Relaxed structures from a DFT study of these cases:
- an O vacancy with added F near the interface of amorphous ZrO2 on amorphous Al2O3
- an O vacancy near the interface of amorphous ZrO2 on amorphous Al2O3

They can include metastable forms and reference structures, such as a clean host or a free molecule. Learned potentials proposed many of the starting structures, and made any amorphous part.

A periodic cell (Al52FO157Zr40, charge +1), relaxed in HSE06:
250
Lattice="11 0 0 0 11 0 0 0 23.5601" pbc="T T T"
Al 3.236 7.16 0.099
O 0.663 4.537 0.155
Zr 10.976 6.59 0.153
Zr 4.573 2.258 0.432
Zr 1.059 9.498 0.397
O 9.565 3.11 0.523
O 3.693 5.431 0.546
O 7.108 7.283 0.521
O 2.239 0.184 0.592
Zr 8.087 1.81 0.803
O 10.067 8.319 1.026
Zr 8.02 8.953 0.997
Zr 4.449 10.005 1.064
O 1.612 7.575 1.276
O 4.331 7.773 1.442
O 8.549 10.975 1.427
O 7.366 4.996 1.608
O 0.813 1.98 1.679
O 6.289 9.829 1.72
Zr 5.279 5.788 1.918
O 4.322 1.068 1.996
O 4.939 3.671 2.023
O 10.18 5.897 2.101
Zr 10.968 3.845 2.169
O 0.698 9.831 2.388
O 6.936 1.63 2.601
O 3.259 9.869 2.688
Zr 2.034 0.607 2.762
Zr 10.577 8.073 3.049
O 1.554 4.354 3.112
O 8.47 8.944 3.076
Zr 2.916 7.932 3.248
Zr 8.233 5.351 3.395
O 3.869 6.137 3.382
O 6.6 6.698 3.394
Zr 7.42 10.784 3.407
Zr 5.16 2.386 3.596
O 9.45 3.63 3.572
O 1.185 7.102 3.953
O 3.268 1.599 4.105
O 9.033 0.742 4.216
O 6.914 3.939 4.223
O 9.345 6.965 4.386
O 6.063 9.594 4.447
O 0.96 0.741 4.474
Zr 2.649 4.973 4.631
O 4.388 3.906 4.726
Zr 7.439 7.964 4.855
Zr 8.319 2.517 5.014
O 10.862 8.976 4.96
O 3.447 8.415 5.107
O 6.453 1.493 5.181
Zr 10.379 10.842 5.523
O 1.778 3.389 5.645
O 8.458 9.673 5.643
O 7.479 5.996 5.727
Zr 2.332 1.406 5.955
Zr 5.804 4.743 6.019
Zr 10.937 7.16 6.027
Zr 4.774 9.444 6.131
O 1.609 5.907 6.191
O 4.145 0.405 6.276
O 10.009 1.948 6.302
O 10.2 5.217 6.307
O 4.152 5.902 6.491
O 6.504 8.324 6.636
O 7.725 3.501 6.686
O 1.3 10.866 6.77
O 4.856 3.242 7.226
Zr 0.726 4.122 7.21
Zr 5.752 1.397 7.429
Zr 8.478 5.291 7.492
O 1.106 8.067 7.461
O 9.367 7.361 7.65
Zr 7.83 9.689 7.563
O 9.93 10.451 7.566
O 7.791 0.808 7.683
Zr 2.877 6.868 7.738
O 1.613 2.344 7.904
O 5.839 10.343 7.901
O 6.416 5.248 8.012
O 3.792 8.704 7.969
Zr 9.551 1.616 8.261
O 9.968 3.739 8.403
Zr 0.775 9.873 8.421
O 1.544 5.391 8.58
O 4.032 0.956 8.851
Zr 5.095 4.179 9.059
O 6.191 2.397 9.223
O 4.115 6.024 9.442
O 0.044 0.72 9.451
O 8.606 5.631 9.536
O 8.415 9.3 9.497
Zr 4.379 9.999 9.53
Zr 2.356 1.738 9.72
O 2.244 10.374 9.786
O 3.165 3.641 9.871
Zr 9.498 7.503 9.87
O 0.079 8.762 10.073
O 9.084 2.194 10.236
O 5.834 8.47 10.193
O 2.283 7.356 10.269
Zr 9.584 4.165 10.535
Zr 2.054 5.318 10.546
O 5.944 10.939 10.64
O 0.632 3.708 10.751
Zr 5.732 1.86 11.137
O 5.68 4.003 11.085
O 10.642 6.081 11.058
Zr 4.533 7.207 11.069
Zr 7.343 9.601 11.215
Zr 10.307 0.798 11.397
O 3.831 1.551 11.418
O 3.707 9.05 11.404
Zr 1.612 8.941 11.543
O 1.418 1.438 11.601
O 8.501 7.838 11.585
O 8.388 0.257 12.055
O 8.356 4.347 12.176
O 3.289 5.88 12.183
O 6.247 6.493 12.203
Al 6.618 4.767 12.304
Al 0.879 3.064 12.416
O 10.976 10.163 12.357
Al 2.811 1.187 12.845
Al 10.773 6.249 12.842
O 10.403 2.189 12.852
O 1.169 7.39 12.913
O 6.55 2.006 12.972
Al 7.602 7.313 13.103
O 0.682 4.735 13.17
O 6.987 9.054 13.159
O 2.187 10.464 13.311
O 2.247 2.836 13.542
Al 8.165 1.15 13.653
O 9.121 6.273 13.684
Al 2.726 6.586 13.738
O 4.285 0.611 13.804
O 6.671 4.558 14.067
O 3.561 8.15 14.09
Al 0.368 10.558 14.12
Al 8.461 4.462 14.212
Al 5.644 1.487 14.414
Al 3.586 9.993 14.4
O 8.622 2.699 14.521
O 9.57 0.252 14.568
O 4.423 5.814 14.681
O 6.953 0.357 14.802
Al 1.508 4.065 14.806
O 6.766 7.357 14.929
Al 6.838 9.564 14.855
O 0.834 1.112 15.056
Al 10.241 2.087 15.092
O 0.424 9.183 15.136
O 1.978 5.804 15.191
Al 4.862 7.493 15.169
Al 5.436 4.558 15.322
O 10.798 3.876 15.443
O 5.146 9.406 15.454
O 5.251 2.743 15.628
O 8.267 9.178 15.856
O 3.111 10.831 15.924
O 8.428 5.18 15.994
Al 8.157 7.339 16.13
Al 2.162 1.323 16.19
O 2.33 3.169 16.158
Al 9.15 10.721 16.371
O 9.91 7.083 16.466
Al 10.254 5.207 16.623
Al 10.901 8.518 16.573
O 9.78 1.475 16.703
O 4.09 7.29 16.835
Al 2.428 6.141 16.903
O 5.822 4.917 17.064
Al 4.288 10.301 17.184
Al 5.53 2.336 17.403
F 1.538 7.961 17.411
Al 7.596 4.718 17.527
O 0.782 5.586 17.489
O 10.34 9.904 17.542
O 7.226 2.91 17.61
O 7.976 0.144 17.748
O 5.354 0.641 17.651
O 7.231 7.145 17.656
Al 8.562 1.81 17.835
O 2.511 1.516 17.898
Al 2.529 3.333 17.957
Al 5.467 7.57 17.974
O 3.2 5.076 18.065
O 5.431 9.284 18.142
O 9.622 4.468 18.166
O 2.877 10.063 18.357
O 4.421 3.109 18.611
Al 4.901 4.914 18.666
Al 6.717 10.394 18.751
Al 2.047 8.726 18.985
O 1.134 3.535 19.095
Al 0.173 5.049 19.176
O 7.565 5.168 19.256
O 5.169 6.563 19.345
Al 10.574 10.466 19.256
Al 2.622 0.527 19.433
O 9.13 2.163 19.418
Al 7.907 7.056 19.423
O 7.544 8.975 19.582
O 0.793 0.654 19.68
O 9.613 6.961 19.673
O 0.494 9.014 19.697
Al 8.787 3.945 19.84
O 1.072 6.311 20.117
O 2.945 7.985 20.232
O 6.62 0.495 20.259
Al 0.905 2.321 20.375
O 2.669 2.022 20.453
O 5.274 4.45 20.48
O 9.388 10.84 20.496
Al 3.894 3.233 20.62
Al 10.907 7.593 20.584
Al 8.184 1.339 20.723
O 3.676 10.658 20.727
O 10.264 4.306 20.761
Al 2.619 6.345 21.028
O 7.784 3.115 21.094
O 7.138 7.077 21.097
Al 5.648 6.126 21.178
O 2.896 4.559 21.345
Al 7.179 8.82 21.297
Al 5.197 0.324 21.439
Al 3.909 8.919 21.428
O 4.987 2.261 21.631
O 5.595 9.434 21.692
Al 6.311 3.507 21.869
O 4.252 6.99 21.94
O 0.381 2.425 22.095
Al 9.491 10.656 22.243
O 0.03 8.091 22.28
O 8.418 1.033 22.478
O 8.344 9.339 22.53
Al 10.293 3.877 22.565
O 6.35 5.132 22.58
O 1.884 6.375 22.672
O 9.355 5.524 22.957
O 0.003 10.961 23.049
Al 2.426 4.572 23.126
O 3.066 8.96 23.076
O 4.99 0.372 23.219
O 2.704 2.802 23.44
Al 1.2 1.565 23.502
O 6.512 2.725 23.521
Al 7.696 5.722 23.555

A periodic cell (Al52FO157Zr40, charge +1), relaxed in HSE06:
250
Lattice="11 0 0 0 11 0 0 0 23.5601" pbc="T T T"
Al 7.724 5.724 0.042
O 0.685 4.559 0.136
Zr 0.008 6.598 0.18
Zr 4.562 2.243 0.43
Zr 1.074 9.518 0.358
O 2.255 0.198 0.548
O 9.556 3.131 0.537
O 3.815 5.399 0.488
O 7.015 7.242 0.574
Zr 8.072 1.823 0.794
O 9.938 8.278 0.978
Zr 7.954 8.928 0.97
Zr 4.407 10.024 1.054
O 1.375 7.654 1.45
O 4.295 7.753 1.447
O 8.488 10.967 1.402
O 7.391 4.964 1.636
O 0.796 1.98 1.662
O 6.234 9.808 1.723
Zr 5.337 5.749 1.935
O 4.317 1.037 1.996
O 4.936 3.65 2.053
O 10.171 5.847 2.11
Zr 10.95 3.849 2.171
O 0.564 9.963 2.288
O 6.928 1.641 2.601
O 3.147 9.833 2.638
Zr 1.976 0.611 2.749
Zr 10.586 8.149 2.944
O 1.583 4.341 3.056
O 8.456 8.957 3.052
Zr 2.931 7.887 3.221
Zr 8.272 5.362 3.418
O 3.89 6.099 3.378
O 6.624 6.694 3.391
Zr 7.404 10.78 3.351
Zr 5.149 2.356 3.609
O 9.475 3.63 3.621
O 1.178 7.073 3.971
O 3.24 1.597 4.09
O 8.98 0.717 4.243
O 6.924 3.953 4.233
O 9.396 6.995 4.353
O 6.08 9.628 4.446
O 0.931 0.755 4.466
Zr 2.674 4.892 4.591
O 4.395 3.864 4.766
Zr 7.459 7.974 4.849
O 10.925 9.042 4.839
Zr 8.295 2.515 5.035
O 3.45 8.411 5.065
O 6.418 1.54 5.214
Zr 10.351 10.841 5.519
O 1.698 3.372 5.61
O 7.512 6.01 5.719
O 8.506 9.584 5.691
Zr 0.128 7.172 5.792
Zr 2.317 1.408 5.945
Zr 5.832 4.731 6.032
O 1.703 5.865 6.15
Zr 4.774 9.438 6.116
O 4.148 0.4 6.269
O 10 1.944 6.297
O 10.238 5.44 6.461
O 4.212 5.913 6.527
O 6.454 8.304 6.596
O 7.762 3.551 6.694
O 1.304 10.864 6.754
O 4.889 3.234 7.245
Zr 0.719 4.141 7.216
Zr 5.754 1.358 7.441
O 1.051 8.034 7.399
Zr 8.451 5.363 7.529
Zr 7.855 9.547 7.615
O 9.934 10.432 7.558
O 7.781 0.778 7.655
Zr 2.904 6.849 7.728
O 1.647 2.374 7.885
O 8.93 7.564 7.869
O 3.753 8.702 7.95
O 5.838 10.296 7.926
O 6.41 5.257 8.028
Zr 9.512 1.601 8.245
O 9.971 3.74 8.384
Zr 0.756 9.854 8.38
O 1.575 5.39 8.567
O 4.008 0.929 8.841
Zr 5.104 4.167 9.07
O 6.171 2.37 9.252
O 0.044 0.731 9.421
O 4.113 6.019 9.475
Zr 4.376 9.988 9.516
O 8.591 5.615 9.567
O 8.458 9.496 9.622
Zr 2.346 1.744 9.705
O 2.223 10.351 9.783
O 3.173 3.647 9.88
Zr 9.426 7.555 9.896
O 0.061 8.772 10.036
O 9.058 2.191 10.214
O 5.843 8.459 10.193
O 2.267 7.363 10.267
Zr 9.586 4.157 10.515
Zr 2.057 5.329 10.539
O 0.642 3.707 10.69
O 5.884 10.939 10.685
O 10.623 6.097 11.008
O 5.702 4.01 11.104
Zr 4.539 7.21 11.089
Zr 5.716 1.866 11.173
Zr 7.313 9.646 11.254
Zr 10.276 0.791 11.364
O 3.805 1.571 11.404
O 3.706 9.044 11.409
Zr 1.601 9.014 11.457
O 1.393 1.419 11.578
O 8.443 7.844 11.605
O 8.366 0.283 12.088
O 8.395 4.359 12.199
O 3.245 5.956 12.245
Al 0.857 3.062 12.347
Al 6.654 4.757 12.325
O 6.215 6.481 12.264
O 10.974 10.181 12.35
Al 2.793 1.208 12.833
O 10.37 2.218 12.787
Al 10.694 6.285 12.776
O 1.035 7.489 12.872
O 6.542 2.029 13.006
O 0.661 4.79 13.074
Al 7.582 7.323 13.13
O 6.973 9.058 13.198
O 2.207 10.456 13.302
O 2.228 2.886 13.455
Al 2.485 6.767 13.637
Al 8.167 1.161 13.673
O 9.107 6.31 13.694
O 4.283 0.648 13.788
O 6.719 4.558 14.087
O 3.577 8.109 14.124
Al 0.395 10.554 14.111
Al 8.534 4.452 14.229
Al 5.65 1.481 14.447
Al 3.606 10.028 14.408
O 8.627 2.679 14.547
O 9.596 0.256 14.58
Al 1.457 4.133 14.671
O 6.97 0.362 14.818
O 6.793 7.333 14.94
Al 6.885 9.585 14.882
O 0.88 1.13 15.001
Al 10.262 2.068 15.079
O 4.467 5.696 15.075
O 1.997 5.85 15.099
Al 4.962 7.521 15.146
O 0.458 9.198 15.155
O 10.728 3.922 15.31
Al 5.63 4.459 15.438
O 5.168 9.429 15.421
O 5.305 2.698 15.706
O 8.315 9.146 15.853
O 3.169 10.912 15.932
O 2.217 3.256 16.031
O 8.446 5.205 15.995
Al 8.243 7.279 16.12
Al 2.19 1.413 16.175
Al 3.228 5.911 16.424
Al 9.227 10.688 16.384
O 10.012 7.03 16.489
Al 10.287 5.157 16.631
Al 0.003 8.477 16.599
O 9.891 1.471 16.721
O 4.253 7.363 16.828
O 5.942 4.88 17.147
Al 4.325 10.294 17.185
Al 5.606 2.307 17.503
O 0.809 5.198 17.53
F 1.497 7.942 17.476
O 7.318 2.879 17.61
Al 7.701 4.696 17.59
O 10.381 9.864 17.557
O 8.049 0.145 17.741
O 5.415 0.602 17.676
O 7.336 7.123 17.672
Al 8.663 1.809 17.849
Al 1.982 3.672 17.79
O 2.433 1.744 17.88
O 3.338 4.951 17.892
Al 5.591 7.559 18.007
O 5.476 9.271 18.139
O 9.519 4.437 18.161
O 2.879 10.118 18.32
Al 4.999 4.83 18.723
Al 6.751 10.408 18.719
O 4.697 3.041 18.811
Al 2.074 8.739 18.951
O 0.99 3.557 19.273
Al 0.046 5.096 19.283
O 7.551 5.165 19.332
O 5.203 6.531 19.335
Al 10.591 10.444 19.266
Al 2.621 0.615 19.353
Al 7.989 7.039 19.435
O 9.173 2.144 19.462
O 7.606 8.97 19.542
O 9.716 6.88 19.633
O 0.802 0.644 19.66
O 0.533 9.019 19.729
Al 8.723 3.897 19.896
O 1.084 6.291 20.177
O 2.965 7.987 20.215
O 6.643 0.462 20.255
Al 0.911 2.265 20.428
O 2.662 2.008 20.491
O 9.402 10.812 20.511
Al 3.91 3.21 20.563
O 5.259 4.492 20.586
Al 10.958 7.602 20.601
Al 8.186 1.31 20.727
O 3.689 10.679 20.679
O 10.13 4.378 20.833
Al 2.645 6.342 21.028
O 7.704 3.043 21.075
O 7.201 7.115 21.089
Al 5.734 6.134 21.167
Al 7.19 8.861 21.247
O 2.893 4.561 21.339
Al 5.195 0.347 21.416
Al 3.914 8.97 21.374
O 4.968 2.257 21.656
O 5.602 9.444 21.653
Al 6.277 3.52 21.881
O 4.329 7.004 21.9
O 0.353 2.438 22.116
O 0.073 8.102 22.296
Al 9.485 10.646 22.259
O 8.428 1.034 22.485
O 8.318 9.341 22.525
Al 10.288 3.909 22.589
O 6.444 5.144 22.572
O 1.979 6.428 22.741
O 9.374 5.567 23.014
O 0.006 10.963 23.033
Al 2.461 4.578 23.118
O 3.106 8.943 23.065
O 4.993 0.361 23.208
Al 1.206 1.585 23.495
O 6.493 2.739 23.538
O 2.699 2.812 23.459
Al 3.474 7.127 23.526

A periodic cell (Al52FO157Zr40, charge +3), relaxed in HSE06:
250
Lattice="11 0 0 0 11 0 0 0 23.5601" pbc="T T T"
Al 1.219 1.502 0.028
Al 3.258 7.17 0.155
O 0.691 4.508 0.27
Zr 10.996 6.554 0.302
Zr 4.578 2.229 0.427
Zr 1.056 9.49 0.438
O 7.11 7.221 0.527
O 3.725 5.438 0.591
O 2.287 0.147 0.655
O 9.548 3.09 0.733
Zr 8.06 1.778 0.828
O 8.768 10.897 0.937
O 10.015 8.262 1.114
Zr 7.964 8.93 1.051
Zr 4.459 10.012 1.13
O 1.61 7.58 1.35
O 4.361 7.8 1.469
O 7.372 4.95 1.599
O 0.864 1.96 1.745
O 6.329 9.911 1.794
Zr 5.321 5.782 1.931
O 4.333 1.043 2.004
O 4.972 3.627 1.997
O 10.136 5.783 2.119
Zr 0.021 3.796 2.307
O 0.677 9.877 2.419
O 6.966 1.503 2.558
Zr 2.081 0.597 2.819
O 3.276 9.842 2.777
Zr 10.557 8.197 3.111
O 8.448 9.03 3.115
O 1.625 4.385 3.151
Zr 2.927 7.912 3.338
Zr 8.282 5.329 3.38
O 3.905 6.134 3.403
O 6.638 6.683 3.382
Zr 5.208 2.346 3.567
O 9.513 3.645 3.693
Zr 7.324 10.745 3.676
O 1.137 7.196 3.981
O 9.071 0.752 4.136
O 3.333 1.564 4.146
O 6.943 3.866 4.19
O 9.343 6.982 4.375
O 0.992 0.771 4.503
O 5.955 9.46 4.484
O 4.46 3.845 4.715
Zr 2.756 4.916 4.683
Zr 7.434 7.901 4.881
Zr 8.361 2.493 5.011
O 10.782 9.011 5.027
O 6.515 1.341 5.084
O 3.405 8.298 5.256
Zr 10.385 10.901 5.501
O 8.322 9.787 5.579
O 1.834 3.358 5.675
O 7.521 5.937 5.681
Zr 2.378 1.384 6.004
Zr 5.874 4.679 5.999
Zr 10.952 7.133 6.004
O 1.633 5.892 6.134
Zr 4.765 9.392 6.21
O 4.175 0.362 6.318
O 10.002 1.929 6.278
O 10.238 5.188 6.311
O 4.173 5.817 6.447
O 7.725 3.458 6.682
O 6.528 8.274 6.672
O 1.311 10.859 6.772
O 4.903 3.206 7.21
Zr 0.763 4.112 7.218
O 1.116 8.06 7.418
Zr 5.737 1.363 7.501
Zr 8.52 5.245 7.501
O 9.914 10.447 7.533
Zr 2.903 6.877 7.617
O 9.361 7.324 7.61
Zr 7.82 9.685 7.556
O 7.763 0.791 7.677
O 1.616 2.307 7.923
O 6.449 5.259 7.969
O 3.79 8.685 8.012
O 5.836 10.297 7.953
Zr 9.543 1.587 8.253
O 10.039 3.697 8.402
Zr 0.739 9.857 8.396
O 1.598 5.441 8.521
O 4.022 0.958 8.893
Zr 5.136 4.2 9.035
O 6.181 2.391 9.248
O 0.002 0.697 9.493
O 8.644 5.554 9.518
O 4.114 6.03 9.456
O 8.429 9.263 9.459
Zr 4.353 10.014 9.567
Zr 2.304 1.766 9.768
O 3.256 3.612 9.78
Zr 9.51 7.421 9.822
O 2.205 10.376 9.796
O 0.092 8.697 9.999
O 8.965 2.164 10.112
O 5.81 8.473 10.206
O 2.317 7.377 10.352
Zr 2.172 5.31 10.452
O 0.858 3.705 10.609
Zr 9.647 4.039 10.562
O 5.892 10.931 10.693
O 10.684 6.028 11.019
Zr 5.67 1.864 11.128
O 5.63 4.017 11.078
Zr 4.489 7.256 11.092
Zr 7.356 9.588 11.146
Zr 10.239 0.836 11.428
O 3.759 1.551 11.442
O 8.49 7.76 11.5
Zr 1.592 9.001 11.458
O 3.702 9.111 11.462
O 1.337 1.418 11.719
O 8.302 0.311 11.921
O 8.296 4.479 12.119
O 10.209 2.714 12.233
O 3.256 5.905 12.246
Al 0.908 3.161 12.32
Al 6.565 4.817 12.259
O 6.174 6.543 12.253
O 0.013 10.112 12.282
Al 10.753 6.266 12.773
Al 2.782 1.204 12.894
O 6.553 2.061 12.948
Al 7.65 7.303 13.045
O 1.033 7.506 12.972
O 7.187 9.058 13.115
O 0.703 4.798 13.192
O 2.188 10.449 13.435
Al 8.206 1.319 13.493
O 2.239 2.89 13.483
Al 2.489 6.699 13.636
O 9.162 6.302 13.681
O 4.282 0.675 13.856
O 9.892 0.722 13.871
Al 8.48 4.522 14.05
O 6.691 4.557 14.016
Al 0.384 10.644 14.037
O 3.549 8.06 14.143
Al 5.728 1.457 14.404
O 8.749 2.816 14.446
Al 3.689 9.985 14.417
O 7.15 0.416 14.72
Al 1.603 4.069 14.754
O 6.889 7.254 14.842
Al 7.005 9.643 14.752
O 4.529 5.705 15.006
Al 5.076 7.545 15.017
O 0.933 1.17 15.062
Al 10.302 2.083 15.083
O 5.311 9.394 15.127
O 2.041 5.827 15.173
Al 5.65 4.444 15.381
O 10.877 9.632 15.413
O 10.957 3.789 15.528
O 5.427 2.672 15.674
O 8.31 9.106 15.842
O 8.492 5.179 15.944
O 2.588 3.182 16.028
Al 8.278 7.217 16.037
O 3.216 10.788 15.995
Al 2.283 1.344 16.138
Al 3.372 6.02 16.348
O 9.709 1.214 16.52
O 10.088 6.983 16.47
Al 10.278 5.089 16.583
Al 9.301 10.437 16.553
O 4.415 7.424 16.732
Al 10.959 8.487 16.698
O 5.965 4.824 17.117
Al 4.19 10.434 17.437
Al 5.638 2.359 17.462
Al 7.715 4.727 17.55
F 1.487 8.011 17.495
O 7.398 7.081 17.629
O 7.357 2.864 17.667
O 0.777 5.359 17.688
O 8.006 0.013 17.786
O 5.374 0.689 17.773
Al 8.604 1.654 17.774
Al 2.715 3.41 17.806
O 3.393 5.147 17.841
O 2.441 1.596 17.869
O 10.299 9.695 17.856
Al 5.67 7.638 17.966
O 9.539 4.44 18.128
O 5.404 9.333 18.146
O 1.092 4.101 18.399
O 2.745 10.162 18.475
O 4.442 3.133 18.589
Al 5.007 4.94 18.682
Al 6.716 10.369 18.791
Al 1.994 8.743 19.054
O 7.599 5.127 19.313
Al 10.89 5.3 19.349
O 5.311 6.603 19.311
O 9.221 1.998 19.368
Al 2.432 0.693 19.473
Al 7.933 6.975 19.474
Al 10.505 10.405 19.511
O 7.532 8.88 19.553
Al 8.745 3.756 19.747
O 9.706 6.763 19.749
O 0.638 0.74 19.764
O 0.518 9.02 19.937
O 2.318 2.418 20.209
O 2.951 7.987 20.247
O 6.613 0.438 20.285
O 1.05 6.307 20.262
Al 0.527 2.378 20.533
O 5.191 4.491 20.474
Al 3.773 3.313 20.641
O 10.41 3.972 20.591
Al 8.192 1.235 20.717
O 9.318 10.746 20.719
Al 10.914 7.594 20.759
O 3.52 10.85 20.78
O 7.646 3 20.881
Al 2.623 6.375 21.131
O 7.182 7.066 21.147
Al 5.663 6.141 21.204
Al 7.133 8.825 21.287
Al 5.136 0.347 21.418
O 2.867 4.61 21.437
Al 3.828 8.975 21.446
O 5.508 9.451 21.531
O 4.859 2.261 21.57
Al 6.271 3.458 21.8
O 4.254 6.986 21.966
O 0.312 2.399 22.282
O 8.484 1.251 22.447
O 10.981 8.045 22.429
O 6.395 5.075 22.523
O 8.198 9.335 22.571
Al 9.347 10.725 22.613
Al 10.3 3.803 22.828
O 1.883 6.385 22.773
O 9.392 5.403 22.909
O 3.051 8.957 23.099
O 0.067 10.943 23.052
O 5.004 0.332 23.211
Al 2.437 4.571 23.215
O 6.496 2.675 23.439
O 2.708 2.777 23.444
Al 7.715 5.668 23.537
